First-principles data

Hf2SnGeO8 (Pmmm, orthorhombic), neutral O vacancy defect (VO) (site 1 of 6), periodic cell with 24 atoms by DFT (r2SCAN) → computed widest gap near the Fermi level 2.423 eV, computed gap between filled and empty levels 2.423 eV
Zr3TiN4H4 (I4mm, tetragonal) by DFT (r2SCAN) → density 4.715 g/cm³, mean distance to the nearest neighbour 2.132 Å, lattice constant a 5.191 Å, lattice constant c 9.974 Å, mean distance from Zr to its 8 nearest neighbours 2.232 Å, mean distance from Ti to its 8 nearest neighbours 2.226 Å
Fe4CoPd2Ni (P4mm) by EAM (force field) (remark: doubtful: it relaxed to a cell whose proportions differ from the given one's by over 8%) → elastic constant C44 100.7 GPa, Poisson's ratio (Hill average) 0.375, longitudinal speed of sound in a polycrystal 4.875 km/s, transverse speed of sound in a polycrystal 2.180 km/s, elastic Debye temperature 316.6 K
Ti2Cr2C3 (C2/m, monoclinic), (001) facet, 4.8-Å-thick slab by DFT (r2SCAN) (remark: doubtful: the cells may be in different spin or electronic states, so their differences needn't come from the stated change) → work function 4.3 eV
U2O2Te (I4/mmm, tetragonal), (101) facet, 3.7-Å-thick slab by DFT (PBEsol) (remark: doubtful) → work function 2.5 eV
Ba2HfSe4 (P21/m, monoclinic), Zr replacing Hf (ZrHf), 1 out of 4 by PET-OMat-S (machine-learned potential) → substitution energy 0.0 eV
SnTe3 (P4/mmm, tetragonal), In replacing Sn (InSn), 1 out of 8 by DFT (r2SCAN) → substitution energy -0.2 eV
TiSiC2 (P-4m2, tetragonal), (100) facet, 7.9-Å-thick slab by DFT (PBEsol) → surface energy 2.1 J/m²
RbKPt2O4 (Amm2, orthorhombic) by MACE-MPA-0 (machine-learned potential) → lowest optical phonon at the zone centre (negative if imaginary) 56.81 cm⁻¹
ordered Mg0.5Zn0.5Te (Pna21, orthorhombic), (010) facet, 13.3-Å-thick slab by OFR2 → electron affinity 3.2 eV
CoNiSi (Pnma), Cr substituting for Si, 1 in 8 by HSE12 (remark: doubtful: the average over energy may be far from the value at the Fermi level itself, and can even change the other way) → density of states within about 0.4 eV of the Fermi level 0.303 states/eV per atom
Cr2WMoN4 (P-6m2, hexagonal), (11-20) facet, 5.6-Å-thick slab by DFT (r2SCAN) (remark: doubtful: the cells may be in different spin or electronic states, so their differences needn't come from the stated change) → surface energy 2.1 J/m²
Si11C (P3m1, trigonal) by DFT (r2SCAN) → lattice constant a 3.718 Å, lattice constant c 18.56 Å
Zr2PtPdGa2 (P-6m2, hexagonal) by hybrid DFT (HSE06) → computed band gap 0.0 eV
Au7Ag5 (C2/m, monoclinic), Pd replacing Ag (PdAg) (next to 5 Ag and 7 Au), 1 out of 15 by DFT (PBEsol) → density of states within about 0.4 eV of the Fermi level 0.275 states/eV per atom
paraelectric BaAl2O4, S replacing O (SO) (5-fold site), 1 out of 24 by hybrid DFT (HSE06) → substitution energy 3.2 eV